Relaxed structures from a DFT study of Ge on Si's site next to S on Si's site in Si (Fd-3m)

They can include metastable forms and reference structures, such as a clean host or a free molecule. Learned potentials proposed many of the starting structures, and made any amorphous part.

A periodic cell (GeSSi214, charge +1, net moment 1 μB), relaxed in HSE06:
216
Lattice="16.3327 0 0 0 0 16.3327 0 -16.3327 0" pbc="T T T"
Si 0.68 -15.651 0.68
Si 6.124 -15.653 0.682
Si 11.565 -15.65 0.686
Si 3.402 -12.932 0.681
Si 8.846 -12.93 0.681
Si 14.289 -12.926 0.686
Si 0.682 -10.2 0.688
Si 6.126 -10.21 0.678
Si 11.569 -10.207 0.681
Si 3.406 -7.49 0.672
Si 8.849 -7.487 0.678
Si 14.292 -7.485 0.682
Si 0.682 -4.766 0.677
Si 6.129 -4.767 0.672
Si 11.571 -4.763 0.681
Si 3.405 -2.043 0.677
Si 8.839 -2.043 0.688
Si 14.29 -2.042 0.68
Si 4.762 -14.292 2.042
Si 10.205 -14.289 2.045
Si 15.652 -14.291 2.041
Si 2.041 -11.578 2.046
Si 7.486 -11.57 2.041
Si 12.928 -11.567 2.045
Si 4.765 -8.851 2.037
Si 10.209 -8.847 2.041
Si 15.652 -8.844 2.044
Si 2.044 -6.132 2.031
Si 7.49 -6.126 2.037
Si 12.931 -6.124 2.042
Si 4.771 -3.405 2.031
Si 10.216 -3.402 2.046
Si 15.652 -3.405 2.035
Si 2.044 -0.681 2.035
Si 7.483 -0.68 2.044
Si 12.93 -0.681 2.041
Si 3.402 -15.657 3.401
Si 8.845 -15.653 3.403
Si 14.287 -15.648 3.398
Si 0.679 -12.943 3.414
Si 6.126 -12.933 3.402
Si 11.567 -12.928 3.405
Si 3.406 -10.216 3.398
Si 8.849 -10.21 3.401
Si 14.292 -10.206 3.403
Si 0.688 -7.491 3.397
Si 6.131 -7.492 3.396
Si 11.572 -7.487 3.402
Si 3.417 -4.778 3.382
Si 8.855 -4.767 3.398
Si 14.296 -4.763 3.401
Si 0.685 -2.046 3.39
Si 6.13 -2.049 3.397
Si 11.582 -2.04 3.414
Si 2.055 -3.416 4.731
Si 15.655 -0.683 4.746
Si 2.046 -14.312 4.782
Si 7.485 -14.292 4.765
Si 12.929 -14.29 4.764
Si 4.765 -11.576 4.763
Si 10.207 -11.568 4.766
Si 15.652 -11.569 4.762
Si 2.044 -8.857 4.757
Si 7.49 -8.851 4.762
Si 12.931 -8.846 4.765
Si 4.772 -6.133 4.756
Si 10.215 -6.126 4.763
Si 15.651 -6.137 4.751
Si 7.496 -3.405 4.757
Si 12.951 -3.407 4.782
Si 4.776 -0.679 4.751
Si 10.208 -0.68 4.762
Si 0.656 -15.677 6.143
Si 6.126 -15.657 6.125
Si 11.565 -15.65 6.12
Si 3.4 -12.935 6.128
Si 8.847 -12.932 6.125
Si 14.289 -12.926 6.12
Si 0.682 -10.212 6.122
Si 6.129 -10.216 6.122
Si 11.571 -10.208 6.125
Si 3.417 -7.506 6.11
Si 8.855 -7.49 6.122
Si 14.296 -7.487 6.125
Si 0.724 -4.8 6.089
Si 6.145 -4.778 6.11
Si 11.573 -4.761 6.128
Si 3.439 -2.085 6.089
Si 8.851 -2.043 6.122
Si 14.316 -2.017 6.143
Si 15.688 -3.459 7.429
Si 2.098 -0.717 7.429
Si 4.745 -14.312 7.481
Si 10.208 -14.289 7.488
Si 15.647 -14.28 7.489
Si 2.041 -11.571 7.486
Si 7.482 -11.578 7.487
Si 12.927 -11.569 7.488
Si 4.77 -8.857 7.483
Si 15.652 -8.853 7.483
Si 10.216 -8.843 7.487
Si 2.055 -6.158 7.473
Si 7.496 -6.132 7.483
Si 12.951 -6.106 7.481
Si 4.797 -3.416 7.473
Si 10.21 -3.402 7.486
Si 7.492 -0.681 7.483
Si 12.919 -0.676 7.489
S 0.814 -2.176 8.713
Si 8.847 -15.651 8.847
Si 14.228 -15.589 8.821
Si 0.678 -12.925 8.85
Si 6.113 -12.943 8.848
Si 3.405 -10.212 8.845
Si 8.839 -10.2 8.845
Si 14.29 -10.208 8.847
Si 0.685 -7.498 8.842
Si 6.13 -7.491 8.839
Si 11.582 -7.474 8.848
Si 3.439 -4.8 8.803
Si 8.851 -4.766 8.845
Si 6.137 -2.046 8.842
Si 11.564 -2.039 8.85
Si 3.385 -15.677 8.872
Si 11.545 -12.906 8.85
Si 14.316 -4.746 8.872
Si 2.039 -14.28 10.213
Si 7.486 -14.291 10.207
Si 12.897 -14.259 10.217
Si 4.765 -11.569 10.208
Si 10.191 -11.553 10.212
Si 15.649 -11.566 10.211
Si 2.044 -8.853 10.208
Si 7.483 -8.844 10.208
Si 12.93 -8.847 10.207
Si 4.776 -6.137 10.209
Si 10.208 -6.126 10.208
Si 15.655 -6.142 10.205
Si 2.098 -3.459 10.172
Si 7.492 -3.405 10.208
Si 12.919 -3.4 10.212
Si 4.781 -0.683 10.205
Si 10.204 -0.677 10.211
Ge 15.473 -0.501 10.387
Si 0.656 -4.746 11.544
Si 3.385 -2.017 11.544
Si 0.706 -15.589 11.632
Si 6.129 -15.648 11.573
Si 11.562 -15.648 11.573
Si 3.407 -12.926 11.571
Si 8.841 -12.926 11.571
Si 14.287 -12.923 11.573
Si 0.68 -10.208 11.57
Si 6.124 -10.206 11.568
Si 11.565 -10.203 11.571
Si 3.402 -7.487 11.564
Si 8.845 -7.485 11.568
Si 14.287 -7.49 11.573
Si 6.126 -4.763 11.564
Si 11.565 -4.768 11.571
Si 14.228 -2.067 11.632
Si 8.847 -2.042 11.57
Si 4.763 -14.29 12.931
Si 10.201 -14.288 12.933
Si 2.039 -11.569 12.933
Si 7.482 -11.567 12.932
Si 12.927 -11.562 12.933
Si 4.762 -8.846 12.929
Si 10.205 -8.843 12.932
Si 15.652 -8.847 12.93
Si 2.046 -6.106 12.909
Si 7.485 -6.124 12.929
Si 12.929 -6.125 12.931
Si 4.745 -3.407 12.909
Si 10.208 -3.4 12.933
Si 15.647 -3.4 12.941
Si 2.039 -0.676 12.941
Si 7.486 -0.681 12.93
Si 15.643 -14.259 12.962
Si 12.898 -0.671 12.962
Si 8.841 -15.65 14.295
Si 3.407 -15.65 14.295
Si 14.287 -15.648 14.298
Si 0.677 -12.906 14.315
Si 6.122 -12.928 14.293
Si 11.567 -12.928 14.293
Si 3.402 -10.208 14.289
Si 8.846 -10.207 14.291
Si 14.289 -10.203 14.295
Si 0.679 -7.474 14.278
Si 6.126 -7.487 14.288
Si 11.567 -7.483 14.293
Si 3.4 -4.761 14.287
Si 8.847 -4.763 14.289
Si 14.289 -4.768 14.295
Si 0.678 -2.039 14.296
Si 6.113 -2.04 14.278
Si 11.545 -2.038 14.315
Si 2.041 -8.843 15.644
Si 4.765 -6.126 15.645
Si 7.482 -3.402 15.643
Si 2.039 -14.289 15.652
Si 7.482 -14.289 15.655
Si 12.927 -14.288 15.659
Si 4.761 -11.568 15.653
Si 10.207 -11.568 15.653
Si 15.648 -11.553 15.669
Si 7.486 -8.847 15.651
Si 12.928 -8.843 15.655
Si 10.207 -6.122 15.653
Si 15.652 -6.126 15.652
Si 2.041 -3.402 15.65
Si 12.927 -3.4 15.652
Si 4.765 -0.68 15.652
Si 10.191 -0.676 15.669
Si 15.649 -0.677 15.656

A periodic cell (GeSSi214, charge +2), relaxed in HSE06:
216
Lattice="16.3327 0 0 0 0 16.3327 0 -16.3327 0" pbc="T T T"
Si 6.129 -15.652 0.682
Si 11.567 -15.652 0.68
Si 0.682 -15.65 0.68
Si 3.405 -12.929 0.68
Si 8.848 -12.929 0.679
Si 14.292 -12.928 0.68
Si 0.683 -10.206 0.681
Si 6.127 -10.209 0.679
Si 11.569 -10.209 0.679
Si 3.405 -7.488 0.677
Si 8.848 -7.488 0.679
Si 14.291 -7.489 0.682
Si 0.682 -4.768 0.679
Si 6.128 -4.766 0.677
Si 11.569 -4.766 0.68
Si 3.407 -2.043 0.679
Si 8.846 -2.044 0.681
Si 14.289 -2.043 0.68
Si 4.767 -14.29 2.04
Si 10.207 -14.29 2.039
Si 15.654 -14.29 2.038
Si 2.044 -11.574 2.044
Si 7.487 -11.569 2.04
Si 12.93 -11.568 2.039
Si 4.766 -8.849 2.038
Si 10.208 -8.848 2.04
Si 15.653 -8.844 2.044
Si 2.044 -6.129 2.037
Si 7.489 -6.127 2.038
Si 12.929 -6.127 2.04
Si 4.768 -3.404 2.037
Si 10.213 -3.405 2.044
Si 15.652 -3.406 2.035
Si 2.045 -0.68 2.035
Si 7.483 -0.681 2.044
Si 12.929 -0.682 2.038
Si 3.403 -15.654 3.398
Si 8.845 -15.652 3.398
Si 14.285 -15.645 3.392
Si 0.679 -12.938 3.408
Si 6.127 -12.93 3.4
Si 11.567 -12.927 3.398
Si 3.405 -10.211 3.399
Si 8.848 -10.209 3.4
Si 14.291 -10.206 3.398
Si 0.686 -7.483 3.405
Si 6.13 -7.49 3.397
Si 11.569 -7.487 3.4
Si 3.413 -4.774 3.39
Si 8.85 -4.766 3.399
Si 14.294 -4.764 3.398
Si 0.683 -2.043 3.387
Si 6.122 -2.047 3.405
Si 11.577 -2.04 3.408
Si 2.047 -3.407 4.737
Si 15.652 -0.68 4.738
Si 2.053 -14.301 4.77
Si 7.487 -14.29 4.76
Si 12.928 -14.288 4.757
Si 4.766 -11.57 4.761
Si 10.208 -11.568 4.761
Si 15.654 -11.564 4.757
Si 2.044 -8.851 4.759
Si 7.489 -8.849 4.761
Si 12.929 -8.848 4.76
Si 4.769 -6.13 4.758
Si 10.209 -6.127 4.761
Si 15.644 -6.124 4.764
Si 7.49 -3.404 4.759
Si 12.94 -3.414 4.77
Si 4.763 -0.672 4.764
Si 10.203 -0.682 4.757
Si 0.649 -15.657 6.123
Si 6.13 -15.655 6.124
Si 11.557 -15.645 6.109
Si 3.403 -12.928 6.124
Si 8.847 -12.929 6.122
Si 14.284 -12.917 6.109
Si 0.682 -10.208 6.12
Si 6.128 -10.211 6.122
Si 11.569 -10.207 6.122
Si 3.413 -7.497 6.114
Si 8.85 -7.488 6.122
Si 14.294 -7.49 6.124
Si 0.719 -4.776 6.112
Si 6.137 -4.774 6.114
Si 11.568 -4.763 6.124
Si 3.415 -2.08 6.112
Si 8.848 -2.043 6.12
Si 14.296 -2.009 6.123
Si 15.636 -3.442 7.445
Si 2.082 -0.664 7.445
Si 4.757 -14.301 7.474
Si 10.205 -14.29 7.483
Si 15.655 -14.261 7.474
Si 2.045 -11.564 7.482
Si 7.483 -11.574 7.483
Si 12.929 -11.566 7.483
Si 4.768 -8.851 7.483
Si 15.652 -8.853 7.482
Si 10.213 -8.844 7.483
Si 2.047 -6.151 7.48
Si 7.49 -6.129 7.483
Si 12.94 -6.117 7.474
Si 4.79 -3.407 7.48
Si 10.203 -3.406 7.482
Si 7.492 -0.68 7.482
Si 12.9 -0.683 7.474
Si 8.847 -15.65 8.845
Si 14.25 -15.611 8.778
Si 0.681 -12.915 8.846
Si 6.119 -12.938 8.848
Si 11.566 -12.927 8.84
Si 3.407 -10.208 8.845
Si 8.846 -10.206 8.844
Si 14.289 -10.207 8.845
Si 0.683 -7.5 8.844
Si 6.122 -7.483 8.841
Si 11.577 -7.48 8.848
Si 3.415 -4.776 8.808
Si 8.848 -4.768 8.845
S 0.717 -2.078 8.81
Si 6.14 -2.043 8.844
Si 11.554 -2.042 8.846
Si 3.404 -15.657 8.878
Si 14.296 -4.765 8.878
Si 2.054 -14.261 10.205
Si 7.489 -14.29 10.206
Si 12.922 -14.282 10.221
Si 4.77 -11.564 10.206
Si 10.207 -11.567 10.208
Si 15.651 -11.561 10.209
Si 2.045 -8.853 10.208
Si 7.483 -8.844 10.207
Si 12.929 -8.849 10.206
Si 4.763 -6.124 10.216
Si 10.203 -6.131 10.206
Si 15.652 -6.149 10.207
Si 2.082 -3.442 10.224
Si 7.492 -3.406 10.208
Si 12.9 -3.414 10.205
Si 4.789 -0.68 10.207
Si 10.201 -0.679 10.209
Ge 15.559 -0.587 10.3
Si 11.562 -15.653 11.567
Si 0.749 -15.611 11.609
Si 6.135 -15.645 11.575
Si 3.418 -12.917 11.575
Si 8.847 -12.928 11.568
Si 14.292 -12.922 11.567
Si 0.682 -10.207 11.57
Si 6.129 -10.206 11.568
Si 11.567 -10.208 11.568
Si 3.403 -7.49 11.566
Si 8.845 -7.489 11.568
Si 14.285 -7.495 11.575
Si 0.649 -4.765 11.564
Si 6.129 -4.764 11.566
Si 11.557 -4.779 11.575
Si 14.25 -2.11 11.609
Si 3.404 -2.009 11.564
Si 8.847 -2.043 11.57
Si 4.77 -14.288 12.932
Si 10.206 -14.289 12.932
Si 15.639 -14.282 12.938
Si 2.044 -11.566 12.93
Si 7.488 -11.568 12.93
Si 12.928 -11.566 12.932
Si 4.767 -8.848 12.93
Si 10.207 -8.848 12.93
Si 15.654 -8.849 12.931
Si 2.053 -6.117 12.92
Si 7.487 -6.127 12.93
Si 12.928 -6.131 12.932
Si 4.757 -3.414 12.92
Si 10.205 -3.404 12.93
Si 7.489 -0.682 12.931
Si 12.922 -0.667 12.938
Si 15.655 -3.414 12.96
Si 2.054 -0.683 12.96
Si 8.847 -15.652 14.292
Si 14.292 -15.653 14.298
Si 3.418 -15.645 14.303
Si 0.687 -12.927 14.294
Si 6.129 -12.927 14.293
Si 11.569 -12.929 14.291
Si 3.405 -10.207 14.291
Si 8.848 -10.209 14.291
Si 14.292 -10.208 14.292
Si 0.679 -7.48 14.283
Si 6.127 -7.487 14.29
Si 11.567 -7.49 14.293
Si 3.403 -4.763 14.292
Si 8.847 -4.766 14.291
Si 14.284 -4.779 14.303
Si 0.681 -2.041 14.306
Si 6.119 -2.04 14.283
Si 11.566 -2.048 14.294
Si 2.044 -8.844 15.647
Si 7.483 -3.405 15.647
Si 2.044 -14.29 15.654
Si 7.488 -14.29 15.653
Si 12.928 -14.289 15.654
Si 4.766 -11.568 15.652
Si 10.208 -11.569 15.652
Si 15.652 -11.567 15.653
Si 7.487 -8.848 15.651
Si 12.93 -8.848 15.653
Si 4.766 -6.127 15.65
Si 10.208 -6.126 15.652
Si 15.654 -6.131 15.656
Si 2.045 -3.406 15.656
Si 12.929 -3.404 15.654
Si 4.77 -0.682 15.656
Si 10.207 -0.68 15.653
Si 15.651 -0.679 15.659

A periodic cell (GeSSi214), relaxed in HSE06:
216
Lattice="16.3327 0 0 0 0 16.3327 0 -16.3327 0" pbc="T T T"
Si 0.682 -15.653 0.679
Si 6.125 -15.654 0.682
Si 11.568 -15.652 0.682
Si 3.402 -12.932 0.68
Si 8.848 -12.931 0.679
Si 14.291 -12.928 0.682
Si 0.682 -10.202 0.685
Si 6.126 -10.21 0.678
Si 11.57 -10.208 0.679
Si 3.405 -7.489 0.674
Si 8.849 -7.487 0.678
Si 14.293 -7.486 0.682
Si 0.682 -4.765 0.677
Si 6.128 -4.765 0.674
Si 11.572 -4.763 0.68
Si 3.404 -2.043 0.677
Si 8.842 -2.043 0.685
Si 14.292 -2.042 0.679
Si 4.762 -14.294 2.043
Si 10.207 -14.291 2.043
Si 15.653 -14.291 2.04
Si 2.041 -11.574 2.043
Si 7.486 -11.571 2.041
Si 12.93 -11.568 2.043
Si 4.765 -8.85 2.038
Si 10.21 -8.847 2.041
Si 15.654 -8.845 2.042
Si 2.044 -6.13 2.033
Si 7.489 -6.125 2.038
Si 12.933 -6.123 2.043
Si 4.769 -3.405 2.033
Si 10.214 -3.401 2.043
Si 15.654 -3.404 2.038
Si 2.043 -0.682 2.038
Si 7.485 -0.682 2.042
Si 12.931 -0.681 2.04
Si 3.401 -15.658 3.405
Si 8.845 -15.654 3.402
Si 14.29 -15.651 3.399
Si 0.681 -12.938 3.409
Si 6.125 -12.934 3.402
Si 11.569 -12.929 3.403
Si 3.405 -10.214 3.399
Si 8.849 -10.21 3.401
Si 14.293 -10.206 3.402
Si 0.686 -7.49 3.398
Si 6.129 -7.49 3.398
Si 11.573 -7.486 3.402
Si 3.413 -4.773 3.388
Si 8.853 -4.765 3.399
Si 14.297 -4.762 3.405
Si 0.684 -2.045 3.398
Si 6.129 -2.046 3.398
Si 11.578 -2.042 3.409
Si 2.053 -3.414 4.744
Si 2.042 -14.308 4.778
Si 7.484 -14.294 4.765
Si 12.931 -14.292 4.763
Si 4.763 -11.575 4.764
Si 10.208 -11.569 4.765
Si 15.653 -11.568 4.76
Si 2.044 -8.854 4.758
Si 7.489 -8.85 4.762
Si 12.933 -8.845 4.765
Si 4.769 -6.13 4.758
Si 10.214 -6.124 4.764
Si 15.656 -6.129 4.759
Si 7.494 -3.405 4.758
Si 12.947 -3.403 4.778
Si 4.768 -0.684 4.759
Si 10.207 -0.681 4.76
Si 15.652 -0.68 4.755
Si 0.667 -15.671 6.136
Si 6.122 -15.658 6.126
Si 11.565 -15.651 6.119
Si 3.4 -12.936 6.127
Si 8.847 -12.932 6.125
Si 14.29 -12.925 6.119
Si 0.682 -10.21 6.123
Si 6.128 -10.214 6.123
Si 11.572 -10.208 6.125
Si 3.413 -7.5 6.115
Si 8.853 -7.489 6.122
Si 14.297 -7.483 6.126
Si 0.712 -4.784 6.103
Si 6.139 -4.773 6.115
Si 11.576 -4.76 6.127
Si 3.424 -2.072 6.103
Si 8.85 -2.043 6.123
Si 14.311 -2.027 6.136
Si 15.654 -3.462 7.426
Si 2.101 -0.682 7.426
Si 4.749 -14.308 7.485
Si 10.208 -14.29 7.486
Si 15.649 -14.285 7.478
Si 2.041 -11.571 7.486
Si 7.484 -11.574 7.486
Si 12.929 -11.568 7.486
Si 4.769 -8.854 7.483
Si 10.214 -8.845 7.486
Si 15.654 -8.85 7.484
Si 2.053 -6.144 7.474
Si 7.494 -6.13 7.483
Si 12.947 -6.11 7.485
Si 4.783 -3.414 7.474
Si 10.211 -3.402 7.486
Si 7.489 -0.682 7.484
Si 12.924 -0.678 7.478
Si 8.848 -15.653 8.845
Si 14.242 -15.603 8.813
Si 0.679 -12.931 8.848
Si 6.118 -12.938 8.846
Si 11.552 -12.912 8.848
Si 3.404 -10.21 8.845
Si 8.842 -10.202 8.845
Si 14.292 -10.209 8.845
Si 0.684 -7.49 8.843
Si 6.129 -7.49 8.841
Si 11.577 -7.479 8.846
Si 3.424 -4.784 8.815
Si 8.85 -4.765 8.845
S 0.754 -2.115 8.773
Si 6.129 -2.045 8.843
Si 11.57 -2.04 8.848
Si 3.391 -15.671 8.86
Si 14.311 -4.751 8.86
Si 2.049 -14.285 10.21
Si 7.487 -14.291 10.206
Si 12.911 -14.272 10.209
Si 4.767 -11.568 10.207
Si 10.196 -11.557 10.209
Si 15.652 -11.568 10.208
Si 2.043 -8.85 10.206
Si 7.485 -8.845 10.206
Si 12.931 -8.848 10.206
Si 4.768 -6.129 10.204
Si 10.207 -6.127 10.207
Si 15.652 -6.133 10.207
Si 2.101 -3.462 10.205
Si 7.489 -3.404 10.206
Si 12.924 -3.409 10.21
Si 4.772 -0.68 10.207
Si 10.207 -0.68 10.208
Ge 15.493 -0.521 10.366
Si 0.667 -4.751 11.549
Si 3.391 -2.027 11.549
Si 6.128 -15.651 11.57
Si 11.57 -15.653 11.567
Si 0.714 -15.603 11.618
Si 3.408 -12.925 11.569
Si 8.845 -12.928 11.568
Si 14.292 -12.93 11.567
Si 0.682 -10.209 11.568
Si 6.125 -10.206 11.567
Si 11.568 -10.206 11.568
Si 3.401 -7.483 11.563
Si 8.845 -7.486 11.567
Si 14.29 -7.489 11.57
Si 6.122 -4.762 11.563
Si 11.565 -4.769 11.569
Si 14.242 -2.074 11.617
Si 8.848 -2.042 11.568
Si 4.764 -14.292 12.929
Si 10.207 -14.292 12.928
Si 15.651 -14.272 12.948
Si 2.041 -11.568 12.931
Si 7.484 -11.568 12.93
Si 12.931 -11.567 12.928
Si 4.762 -8.845 12.927
Si 10.207 -8.845 12.93
Si 15.653 -8.848 12.929
Si 2.042 -6.11 12.913
Si 7.484 -6.123 12.927
Si 12.931 -6.125 12.929
Si 4.749 -3.403 12.913
Si 10.208 -3.402 12.931
Si 15.65 -3.409 12.936
Si 2.049 -0.677 12.936
Si 7.487 -0.681 12.929
Si 12.911 -0.679 12.948
Si 3.408 -15.651 14.295
Si 8.845 -15.652 14.292
Si 14.292 -15.653 14.29
Si 0.679 -12.912 14.308
Si 6.124 -12.929 14.291
Si 11.57 -12.931 14.289
Si 3.402 -10.208 14.288
Si 8.848 -10.208 14.29
Si 14.291 -10.206 14.292
Si 0.681 -7.479 14.282
Si 6.125 -7.486 14.287
Si 11.569 -7.485 14.291
Si 3.4 -4.76 14.284
Si 8.847 -4.763 14.288
Si 14.291 -4.769 14.295
Si 0.679 -2.04 14.289
Si 6.118 -2.042 14.282
Si 11.552 -2.04 14.308
Si 2.041 -8.845 15.646
Si 7.486 -8.847 15.65
Si 4.763 -6.124 15.645
Si 2.041 -3.402 15.649
Si 7.484 -3.401 15.646
Si 2.041 -14.29 15.652
Si 7.484 -14.291 15.652
Si 12.931 -14.292 15.653
Si 4.762 -11.569 15.651
Si 10.209 -11.57 15.651
Si 15.651 -11.557 15.664
Si 12.93 -8.845 15.652
Si 10.208 -6.123 15.651
Si 15.653 -6.127 15.653
Si 12.929 -3.402 15.652
Si 4.767 -0.681 15.653
Si 10.196 -0.679 15.664
Si 15.652 -0.68 15.653
